Calculated properties

SnPbSeTe in R3m was studied in HSE06, where its theoretical minimum vertical band gap equals 0.610 eV.
Within SevenNet-l3i5 (machine-learned potential), In2Ga3AlN6 in Cm is found to have a Hill shear modulus of 75.81 GPa and an aggregate Young's modulus Y (VRH) of 195.4 GPa.
InGaNSb in P3m1 was studied in LDA, where its electronic DOS in a window of about ±0.2 eV centered on the Fermi energy equals 0.217 states/eV per atom.
Within LDA, AlB2N3 in Cmcm (remark: doubtful: it includes the strain energy of another functional's geometry) is found to have a ΔHf of -1.2 eV atom⁻¹.
Li2NaSb in Fm-3m (same cell size and shape as Li2NaBi) was studied in SCAN (remark: doubtful), where its wavenumber of the lowest-lying optical phonon at the Brillouin zone centre (negative if imaginary) equals 146.5 1/cm.
Within SevenNet-l3i5 (machine-learned potential), K5LiSe3 in P-62m is found to have a wavenumber of the lowest-lying optical phonon at the Brillouin zone centre (negative if imaginary) of 27.34 1/cm.
Within LAK, W7Co in Im-3m is found to have a net spin moment of 0.3 μB/atom.
Within LDA, BaCaTi2O6 in P4/mmm is found to have a cell length a of 3.880 Å, a lattice parameter c of 7.740 Å, a volumetric mass density of 5.261 g cm⁻³, an average distance from each atom to its closest neighbor of 2.079 Å, a minimum first-shell distance around Ba of 2.743 Å and a maximum first-shell bond length around barium of 2.818 Å.